Simulation summary

According to r2SCAN+rVV10, NH3 adsorbed on bare zinc-blende ZnS(110) (coverage 0.82 per nm², intact) has a deformation energy of the surface of 0.25 eV, a deformation energy of the adsorbate of 0.00 eV, an interaction energy of the deformed adsorbate and surface of -1.55 eV, a nonlocal dispersion term of the adsorption energy of -0.13 eV, a zero-point energy change on adsorption of 0.12 eV and a highest harmonic wavenumber of the adsorbate of 3558 cm-1.
According to rev-vdW-DF2 on r2SCAN+rVV10 geometries, Cu single atom on a free-standing 1H-WSe2 monolayer with a single O-for-Se substitution in the top Se layer (remark: the same calculation in r2SCAN+rVV10 missed its lab check) has a binding energy (at its deepest site, against the free atom, positive if bound) of 1.00 eV, an energy relative to the free atom (at the transition state for passing through) of 1.64 eV, an energy relative to an adatom on the pristine sheet (at its deepest site) of -0.01 eV and an energy relative to an adatom on the pristine sheet (at the transition state for passing through) of 2.62 eV.
According to DFT (r2SCAN), a Nb substitutional on Zn in IGZO (ZnInGaO4) (R3m, No. 160) (ordered model, q = +3) has an on-site force constant of Nb (softest direction) of 35.7 eV/Å², an on-site force constant of Nb (intermediate direction) of 44.2 eV/Å² and an on-site force constant of Nb (stiffest direction) of 44.2 eV/Å².
According to rev-vdW-DF2, CH2CHC* on Ru(0001) has a net Bader charge on the adsorbate of -0.64 e, a work function change on adsorption (one adsorbate per 1.02 nm²) of -0.48 eV and a highest harmonic wavenumber of the adsorbate of 3047 cm-1.
At the HSE06 on r2SCAN geometries level, a Zn atom (neighbours O at 1.88, 1.88, 2.00 and 2.30 Å; H at 1.72 Å; nearest metal In at 3.16 Å; 1.72 Å from the defect) at interstitial H (charge 0; as H on metal; nearest metals Zn at 1.7 Å, In at 1.8 Å, Zn at 2.7 Å, Ga at 3.3 Å and In at 3.4 Å) in amorphous mixed oxide of indium, gallium and zinc in the atomic proportions 1:1:2 (remark: a learned potential made the glass; the structure isn't a minimum in HSE06; the isotropic part lacks core polarization; this form is never the stable one in HSE06) shows an isotropic ⁶⁷Zn hyperfine coupling of -61.4 MHz, a principal ⁶⁷Zn hyperfine value (smallest in size) of -43.5 MHz, a principal ⁶⁷Zn hyperfine value (middle in size) of -63.7 MHz and a principal ⁶⁷Zn hyperfine value (largest in size) of -76.9 MHz.
At the LAK on r2SCAN geometries level, hexagonal GaN (P63mc) with Mg substituting for 2.78% of the Ga atoms (1.2×10²¹ cm⁻³) (neutral dopants on a regular lattice, r2SCAN cell of the dopant-free crystal, SOC off) (remark: the same calculation in HSE06 missed its lab check) shows a rise of the absorption edge of 0.279 eV, an optical effective mass of the holes of 1.63 m_e and a unscreened plasma energy of 1.02 eV.
According to transition-state theory on r2SCAN+rVV10, the etch step (*Ge)2(*GeH)SiH + HCl(g) → (*Ge)(*GeH)SiHCl + *GeH (HCl breaking the Si-Ge back bond; Ge in place of three of the site's Si neighbours) on silicon (100)-(2×1) with a single hydrogen on each dimer atom (cell area 1.18 nm²) (remark: this method missed its lab check on barriers; a lower path may exist; other bonds change too) has a log10 of the rate of crossing the barrier in s⁻¹ (from the gas at 1 Torr, per free site, 25 °C) of -17.4, a log10 of the rate of crossing the barrier in s⁻¹ (from the gas at 1 Torr, per free site, 250 °C) of -8.7, a log10 of the rate of crossing the barrier in s⁻¹ (from the gas at 1 Torr, per free site, 600 °C) of -4.0, a log10 of the rate constant of crossing the barrier in s⁻¹ (from the adsorbed state, 25 °C) of -10.8 and a log10 of the rate constant of crossing the barrier in s⁻¹ (from the adsorbed state, 250 °C) of -1.2.
According to HSE06 on r2SCAN+rVV10 geometries, the 180° domain wall on (110) in polar orthorhombic (Pca21) Hf0.75Zr0.25O2 (with the tetragonal pattern kept and the polar layers shifted by half a cell, cations ordered with one Zr in each 12-atom cell) (remark: not checked against measurements; the cell's two walls differ) has a wall energy of 361.2 mJ/m² and a barrier for the whole wall to move one step (with oxygen staying in its cation tetrahedron) of 26.7 mJ/m².
According to hybrid DFT (HSE06), intermetallic AuPb3 (I-42m, No. 121) (relaxed using the r2SCAN functional) has a ballistic conductance per area (across the (001) plane) of 0.444 ×10¹⁵ S/m², a ballistic conductance per area (across the (100) plane) of 0.320 ×10¹⁵ S/m², a ballistic conductance per area (across the (110) plane) of 0.318 ×10¹⁵ S/m², a ballistic conductance per area (across the (101) plane) of 0.429 ×10¹⁵ S/m² and a ballistic conductance per area (across the (111) plane) of 0.414 ×10¹⁵ S/m².
At the DD-r2SCAN level, the La-vacancy pair (La_Hf–V_O) in monoclinic hafnium(IV) oxide (P2_1/c, No. 14) (O sublattice position coordinated by 3 Hf atoms, mean separation 2.08 Å, total spin magnetization 0 μB (charge state +1), 1 μB (charge state 0)) shows a transition level above valence band (+1/0) of 4.37 eV and a transition level below conduction band (+1/0) of 2.21 eV.
According to DFT (r2SCAN), interstitial H next to interstitial O in HfZrO4 (Pc) (polar orthorhombic phase, Hf and Zr in alternate (001) planes, charge -1, on the O site with 2 Hf at 2.04 to 2.14 Å and 1 Zr at 2.17 Å, atom: O with 1 H at 0.98 Å, 1 Hf at 2.13 Å, 2 Zr at 2.24 to 2.34 Å and 5 O at 2.35 to 2.75 Å, part of the defect) has a Bader charge of O (ground state) of -1.32 e.
At the r2SCAN+rVV10 level, the reaction SiH4(g) → SiH3* + H* (dissociative adsorption) at the two atoms of one dimer (bare Ge and bare Ge) on clean Ge(001)-2x1 with its in-plane lattice constant changed by −1.5% (surface supercell of 2.48 nm²) shows a Si-Ge distance at the transition state (a bond that the reaction forms) of 2.71 Å, a H-Ge distance at the transition state (a bond that the reaction forms) of 1.68 Å, a Si-H distance at the transition state (a bond that the reaction breaks) of 1.78 Å and a lower bound on the transition state's imaginary frequency of 275 cm-1.